compound, symmetry, theory, result
orthorhombic Ba₃B₁₇O₄, Pmn2₁, r2SCAN, bulk modulus 149 GPa
tetragonal GaGe₂Sb (112), I4̄2d, r2SCAN+rVV10, surface energy 0.79 J/m²
monoclinic ordered Mg₀.₆Cd₀.₄O, P2₁/m, r2SCAN, computed band gap 2.37 eV
Fe2(S2)(SO4)2·22H2O, P-1, r2SCAN+rVV10, largest atomic moment 3.79 μB; magnetisation 0.00 T; lead of parallel spins over the best other order -67.6 meV per magnetic atom